r2SCAN meta-GGA predicts that Mg2Pd3Sb [No. 164] has a width of the photon-energy interval showing hyperbolic behaviour of 0.00 eV, a C* of 3, a CIE L* of 75.5, an a* of 0.00, a CIE 1976 colour parameter b* of 3 and a smallest eigenvalue of the plasma frequency tensor of 5.88 eV.